Calculated properties

transition-state theory on ωB97M(2)//PBE0-D3(BJ) gives the gas-phase reaction Si2Cl6 + NH3 → SiCl3(NH2) + SiHCl3 (remark: not checked against measurements; the barrier from the reactants' complex may be much higher) a log10 of the pseudo-first-order rate coefficient (s⁻¹) at 200 °C under 100 Pa of the co-reactant of -11.5, a log10 of the pseudo-first-order rate coefficient (s⁻¹) at 300 °C under 100 Pa of the co-reactant of -9.0 and a log10 of the pseudo-first-order rate coefficient (s⁻¹) at 400 °C under 100 Pa of the co-reactant of -7.1.